DFT results

formula & system & method & remark & computed band gap Eg at Γ for the transition structure [eV] & computed band gap Eg of the simulation cell (Γ point, product) [eV] \\
\hline
amorphous InGaZnO4 & reaction Zn-O + NH3 → Zn-NH2 + H-O of one molecule with one Zn-O bond, at one 1.97 Å bond picked as typical, with the attacked Zn bonded to 5 O, and the leaving O to 1 Zn and 3 In at angles of 92°, 115° and 139° to the bond & PBE0-D3(BJ) on r2SCAN+rVV10 geometries & a learned potential made the glass; the attacked bond doesn't fully break & 3.04 & 3.00 \\